In6NbSbTe4 (C2/m)
functional: HSE06
calculated band gap: 0.00 eV

Y3TiO (Pm-3m)
functional: HSE06
calculated band gap: 0.00 eV

InAlGa2TeSe3 (Cm), +1.6% biaxial strain in the (100) plane
functional: HSE06+D3(BJ)
calculated band gap: 1.12 eV

Mg2Cd3SeTe4 (R3m), +2.4% biaxial strain in the (10-10) plane, other dimensions held
functional: DD-r2SCANH
calculated band gap: 1.57 eV